DFT results

Within HSE06-D3(BJ)//r2SCAN+rVV10 with a CCSD(T) cluster correction, the etch step (*O)3SiF + HF(g) + MeOH(g) → (*O)2SiF2 + *OH + CH3OH(g) (HF breaking the Si-O back bond, with MeOH as the proton's relay) on OH-terminated SiO2(101) (α-cristobalite, single silanols, 4.9 OH nm⁻²) (simulation cell of 1.63 nm²) (remark: not checked against measurements; a better way to the gas may need less) is found to have a desorption energy of the gas-phase product of 0.59 eV.